Calculated properties

gas-phase dissociative electron attachment e⁻ + AlEtCl2 → AlCl2⁻ + C2H5 by PBE0-D3(BJ)//ωB97X-D3(BJ) (remark: not checked against measurements) → 0 K thermochemical threshold energy 0.95 eV